Simulation summary

At the DFT-r2SCAN level, NZr3 (space group R-3c, No. 167) shows a formation energy of -1.03 eV per atom.